Calculated properties

monoclinic HfO2, complex formed by F at the O position and Lu at the Hf position, charge +1, spin 1/2, on the O site with 3 Hf at a mean 2.08 Å, about C1 symmetry, nucleus: Hf with 7 O at 2.04 to 2.26 Å, 3.51 Å from the atom with the most spin
functional: HSE
remark: the isotropic part lacks core polarization
principal component of A(¹⁷⁷Hf) with the smallest absolute value: -3.88 MHz
intermediate-magnitude principal value of the ¹⁷⁷Hf hyperfine tensor: -3.99 MHz
¹⁷⁷Hf A-tensor eigenvalue of largest magnitude: -4.10 MHz